{"compound": "Cd4STe3", "space_group": "Amm2", "method": "PET-OMat-S (machine-learned potential)", "remark": "without LO-TO splitting", "maximum zone-center phonon frequency (no LO-TO splitting) [cm⁻¹]": 226}
{"compound": "Cd4SnS4Te", "space_group": "R3m", "method": "r2SCAN", "remark": "without LO-TO splitting", "maximum zone-center phonon frequency (no LO-TO splitting) [cm⁻¹]": 256}
{"compound": "Ta2Mo2GeSi", "space_group": "P4mm", "method": "SevenNet-0 (machine-learned potential)", "remark": "without LO-TO splitting", "maximum zone-center phonon frequency (no LO-TO splitting) [cm⁻¹]": 380}
{"compound": "MgTaVO2F8", "space_group": "Cm", "method": "PET-OMat-S+D3(BJ) (machine-learned potential)", "remark": "without LO-TO splitting", "maximum zone-center phonon frequency (no LO-TO splitting) [cm⁻¹]": 1074}
{"compound": "Ba2SrO3", "space_group": "Immm", "method": "SevenNet-0 (machine-learned potential)", "remark": "without LO-TO splitting", "maximum zone-center phonon frequency (no LO-TO splitting) [cm⁻¹]": 309}
{"compound": "Ca2TlIO6", "space_group": "R3", "method": "LC-ωPBE", "remark": "without LO-TO splitting", "maximum zone-center phonon frequency (no LO-TO splitting) [cm⁻¹]": 769}
{"compound": "Hf2CrIn", "space_group": "P4/mmm", "system": "+1.6% uniaxial strain along [100]", "method": "HSE06", "remark": "without LO-TO splitting", "maximum zone-center phonon frequency (no LO-TO splitting) [cm⁻¹]": 237}
{"compound": "Sr2AsBr", "space_group": "R-3m", "method": "r2SCAN", "remark": "without LO-TO splitting", "maximum zone-center phonon frequency (no LO-TO splitting) [cm⁻¹]": 160}